First-principles data

Tl$_{2}$SeCl$_{2}$Br$_{4}$ (I4/m), (101) face, d$_{slab}$ = 17.4 Å / hybrid DFT (HSE06) / ionization energy: 7.08 eV
francium lutetium selenide (FrLuSe$_{2}$) (R$\bar{3}$m), (11$\bar{2}$0) face, d$_{slab}$ = 10.3 Å / mBEEF / ionization energy: 4.20 eV
cesium lanthanum telluride (CsLaTe$_{2}$) (R$\bar{3}$m), (11$\bar{2}$0) face, d$_{slab}$ = 11.7 Å / r²SCAN+D3(BJ)-ATM / ionization energy: 4.23 eV
AlGaSSe$_{2}$ (Cc), (010) face, d$_{slab}$ = 11.5 Å / DFT (PBEsol) / ionization energy: 5.94 eV
Cd$_{3}$Mg$_{2}$S$_{3}$Se$_{2}$ (Imm2), (100) face, d$_{slab}$ = 8.3 Å / DFT (PBEsol) / ionization energy: 5.93 eV
Pb5SSe2Te2 (C2/m), (010) surface, 8.8 Å film / HSEsol / ionization energy: 5.04 eV
K3In2Br5 (I4/mmm), (110) surface, 9.8 Å film / hybrid DFT (HSE06) / ionization energy: 5.06 eV
BaSrNCl (R3m), (11-20) surface, 7.9 Å film / hybrid DFT (HSE06) / ionization energy: 2.71 eV
Cd$_{5}$SSe$_{2}$Te$_{2}$ (Cm), (010) face, d$_{slab}$ = 8.8 Å / DFT (PBEsol) / ionization energy: 5.54 eV
SrPtWO6 (P312), (11-20) surface, 5.2 Å film / DFT (r2SCAN) (remark: doubtful: a missing or small moment may come from starting with too little spin, or none) / ionization energy: 6.03 eV
calcium niobium nitride (Ca$_{2}$NbN$_{3}$) (C2/c), (001) face, d$_{slab}$ = 10.5 Å / hybrid DFT (HSE06) / ionization energy: 4.11 eV
mercury zinc sulfide (HgZnS$_{2}$) (R3m), (11$\bar{2}$0) face, d$_{slab}$ = 4.0 Å / DFT-LDA / ionization energy: 6.14 eV
CuPS (Pnma), (010) face, d$_{slab}$ = 7.1 Å / DFT (PBEsol) / ionization energy: 5.23 eV
SnSi8C (Cm), (010) surface, 7.4 Å film / HISS (remark: doubtful: the k-points may have missed a band edge, or a crossing of bands) / ionization energy: 5.25 eV
BZrN2Cl (I-4m2), (100) surface, 7.8 Å film / DFT (PBEsol) / ionization energy: 6.42 eV
scandium indium sulfide (ScInS$_{3}$) (Cmc2$_{1}$), 2D sheet, thickness 1 layer / rVV10 / ionization energy: 6.64 eV
GaIn$_{4}$NAs$_{4}$ (I$\bar{4}$), (100) face, d$_{slab}$ = 13.6 Å / DFT (PBEsol) / ionization energy: 4.84 eV
silver ruthenium bromide (Ag$_{2}$RuBr$_{6}$) (R$\bar{3}$), 2D sheet, thickness 1 layer / HSE06+D3(BJ) / ionization energy: 7.01 eV
calcium wolframate (P2/c), (010) face, d$_{slab}$ = 11.5 Å / hybrid DFT (HSE06) / ionization energy: 8.26 eV
K2CdGeO4 (I-4), (100) surface, 8.8 Å film / hybrid DFT (HSE06) / ionization energy: 6.39 eV
In4PAs3 (Pmn21), (100) surface, 6.4 Å film / HISS / ionization energy: 5.60 eV
bismuth orthotantalate (Cm), (010) face, d$_{slab}$ = 7.9 Å / DFT (PBEsol) / ionization energy: 6.61 eV
Cu$_{2}$SiS$_{3}$ (Fdd2), (010) face, d$_{slab}$ = 5.5 Å / DFT (r2SCAN) / ionization energy: 5.52 eV
MgMn2F6 (R-3), (0001) surface, 10.1 Å film / LDA+U / ionization energy: 7.58 eV
Sr2OTe (Cmcm), (110) surface, 16.2 Å film / hybrid DFT (HSE06) / ionization energy: 4.75 eV
indium aluminum arsenide (InAlAs$_{2}$) (P3m1), (11$\bar{2}$0) face, d$_{slab}$ = 12.4 Å / DFT (PBEsol) / ionization energy: 5.10 eV
WMoSeTe3 (Pmn21), sheet, 1 layer / r²SCAN+rVV10 (remark: doubtful) / ionization energy: 5.21 eV
SbGaS$_{2}$Te (Cc), (010) face, d$_{slab}$ = 18.6 Å / HISS / ionization energy: 5.93 eV
magnesium cadmium mercury telluride (MgCdHgTe$_{3}$) (Cm), (010) face, d$_{slab}$ = 6.9 Å / HSEsol / ionization energy: 5.79 eV
Ga$_{3}$AlIn$_{4}$S$_{6}$Se$_{2}$, 2D sheet / PBEsol+D3 (remark: doubtful) / ionization energy: 6.06 eV
Cd$_{5}$Se$_{2}$Te$_{3}$ (Imm2), (100) face, d$_{slab}$ = 9.0 Å / hybrid DFT (HSE06) / ionization energy: 5.96 eV
strontium beryllium nitride (SrBe$_{2}$N$_{2}$) (I4/mcm), (100) face, d$_{slab}$ = 8.4 Å / HSE12 / ionization energy: 5.23 eV